Simulation summary

* InGaZnO$_4$ in the amorphous phase, Zn atom (bonded to 4 O; 3.83 Å from the defect) (the lower in coupling of 2 such) at an O vacancy holding two H (charge +2; as one H on metal and a hydroxyl; the missing O was bonded to 3 In and 1 Ga; nearest metals In at 2.1 Å, In at 2.2 Å, Ga at 2.3 Å, In at 2.4 Å and Ga at 3.4 Å): LAK on r2SCAN geometries (remark: such values missed their lab check; a learned potential made the glass) zinc-67 quadrupolar coupling C_Q 23.0 MHz